Task: estimate the DFT-r2SCAN result for an O atom (bonded to 3 Ga; 3.31 Å from the defect) (the higher in coupling of 2 such) at an O vacancy holding one H (charge -1; as H on metal; the missing O was bonded to 3 Ga; nearest metals Ga at 1.7 Å, Ga at 1.9 Å, Ga at 2.3 Å, Ga at 3.4 Å and Ga at 3.6 Å) in amorphous Ga2O3 (remark: such values missed their lab check; a learned potential made the glass; metals trap two of the electrons, and in HSE06 such forms are almost never as stable as charge +1).
Answer: quadrupole coupling C_Q of ¹⁷O 6.32 MHz and field-gradient asymmetry η 0.12

Q: What does DFT-r2SCAN give for an O atom (neighbours Zn at 1.95 Å (which has 4 O), Zn at 1.96 Å (4 O), Zn at 1.97 Å (4 O), In at 2.11 Å (6 O); 2.91 Å from the defect) at an O vacancy holding one H (charge +1; as H on metal; the missing O was bonded to 2 In and 2 Zn; nearest metals Zn at 1.8 Å, In at 2.2 Å, Zn at 2.6 Å, In at 3.1 Å and Ga at 3.1 Å) in amorphous indium gallium zinc oxide with an atomic ratio of In:Ga:Zn = 3:1:1 (remark: such values missed their lab check; a learned potential made the glass)?
A: The quadrupole coupling C_Q of ¹⁷O is 2.91 MHz and the field-gradient asymmetry η is 0.28.

Task: estimate the DFT-r2SCAN result for an O atom (bonded to 2 Ga at 1.79 to 1.81 Å) in amorphous In-Ga oxide (In:Ga = 1:5) (defect-free, quenched sample 1) (remark: such values missed their lab check; a learned potential made the glass).
Answer: quadrupole coupling C_Q of ¹⁷O 5.25 MHz and field-gradient asymmetry η 0.89

Q: What does LAK on r²SCAN geometries give for an O atom (bonded to 3 In; 3.91 Å from the defect) at an O vacancy holding two H (charge +2; as one H on metal and a hydroxyl; the missing O was bonded to 3 In; nearest metals In at 2.0 Å, In at 2.2 Å, In at 2.2 Å, Ga at 3.0 Å and Zn at 3.1 Å) in amorphous indium gallium zinc oxide with an atomic ratio of In:Ga:Zn = 4:2:3 (remark: such values missed their lab check; a learned potential made the glass)?
A: The quadrupole coupling C_Q of ¹⁷O is 5.79 MHz.

Task: estimate the DFT-r2SCAN result for an O atom (bonded to 1 Ga and 3 Zn; 3.80 Å from the defect) at interstitial H (charge +1; as a hydroxyl; nearest metals Zn at 2.4 Å, Zn at 2.5 Å, Zn at 2.5 Å, Zn at 2.6 Å and Ga at 2.8 Å) in amorphous indium gallium zinc oxide with an atomic ratio of In:Ga:Zn = 1:3:6 (remark: such values missed their lab check; a learned potential made the glass).
Answer: quadrupole coupling C_Q of ¹⁷O 2.51 MHz and field-gradient asymmetry η 0.74

Task: estimate the r²SCAN with semicore states result for an O atom (bonded to 2 In and 1 Ga at 1.90 to 2.14 Å) in amorphous indium gallium zinc oxide with an atomic ratio of In:Ga:Zn = 2:2:1 (pristine, quenched model 8) (remark: such values missed their lab check; a learned potential made the glass).
Answer: quadrupole coupling C_Q of ¹⁷O 6.17 MHz

Q: What does LAK on r²SCAN geometries give for an O atom (bonded to 2 In and 2 Zn; 3.24 Å from the defect) at an O vacancy (charge +2; the missing O was bonded to 1 In and 3 Zn; nearest metals Zn at 2.0 Å, In at 2.2 Å, Zn at 2.4 Å, Zn at 2.7 Å and Zn at 3.3 Å) in glassy InGaZnO₄ (remark: such values missed their lab check; a learned potential made the glass; includes a lasting rearrangement of the glass)?
A: The quadrupole coupling C_Q of ¹⁷O is 2.40 MHz.

Task: estimate the HSE06 on r²SCAN geometries result for an O atom (bonded to 2 In and 1 Ga at 1.81 to 2.20 Å) in amorphous indium gallium zinc oxide with an atomic ratio of In:Ga:Zn = 10:1:1 (pristine, quenched model 4) (remark: such values missed their lab check; a learned potential made the glass).
Answer: quadrupole coupling C_Q of ¹⁷O 4.83 MHz

Q: What does LAK on r²SCAN geometries give for an O atom (bonded to 2 In and 2 Zn at 1.97 to 2.28 Å) (the higher in coupling of 2 such) in amorphous In-Zn oxide (In:Zn = 1:1) (defect-free, quenched sample 1) (remark: such values missed their lab check; a learned potential made the glass)?
A: The quadrupole coupling C_Q of ¹⁷O is 2.49 MHz.

Q: What does HSE06 on r²SCAN geometries give for an O atom (bonded to 1 In, 1 Ga and 2 Zn; to 1 In, 1 Ga and 1 Zn without the defect; 3.54 Å from the defect) at an O vacancy holding one H (charge -1; as H on metal; the missing O was bonded to 2 In and 2 Zn; nearest metals Zn at 1.6 Å, In at 1.9 Å, Zn at 2.3 Å, In at 2.8 Å and Zn at 3.5 Å) in amorphous In-Ga-Zn oxide (In:Ga:Zn = 1:1:2) (remark: such values missed their lab check; a learned potential made the glass; metals trap two of the electrons, and in HSE06 such forms are almost never as stable as charge +1)?
A: The quadrupole coupling C_Q of ¹⁷O is -1.19 MHz.

Q: What does HSE06 on r²SCAN geometries give for an O atom (bonded to 3 In and 1 Ga; to 2 In and 1 Ga without the defect; 2.81 Å from the defect) at an O vacancy holding two H (charge +2; as one H on metal and a hydroxyl; the missing O was bonded to 3 In and 1 Ga; nearest metals In at 2.1 Å, Ga at 2.1 Å, In at 2.4 Å, In at 2.6 Å and In at 3.3 Å) in amorphous In-Ga-O with In:Ga = 2:1 (remark: such values missed their lab check; a learned potential made the glass)?
A: The quadrupole coupling C_Q of ¹⁷O is 4.50 MHz.

Task: estimate the DFT-r2SCAN result for an O atom (bonded to 2 In and 2 Zn; 3.51 Å from the defect) at interstitial H (charge -1; as H on metal; nearest metals Zn at 1.7 Å, Zn at 1.8 Å, In at 2.7 Å, Zn at 2.7 Å and Zn at 2.9 Å) in amorphous In-Zn-O with In:Zn = 1:3 (remark: such values missed their lab check; a learned potential made the glass; usually not the lowest form at this charge).
Answer: quadrupole coupling C_Q of ¹⁷O 2.02 MHz and field-gradient asymmetry η 0.30